We ran LDA on ordered GaSe0.75S0.25 (No. 8) (Cm atomic arrangement with 44% mixed pairs) (remark: doubtful: it includes the strain energy of another functional's geometry) and found that its energy relative to the Cm ordering with 39% unlike pairs is -2.286 meV/atom.